Simulation summary

Task: estimate the HSE06@PBE result for a 2D sheet of trigonal WSeTe (space group P-3m1) (2 monolayers).
Answer: electron affinity χ 3.02 eV